First-principles data

## In2BrCl (Pmmn), 4 + 4 superlattice
DFT (PBEsol) results
mean bond length at the Cl site for 6-fold coordination: 3.154 Å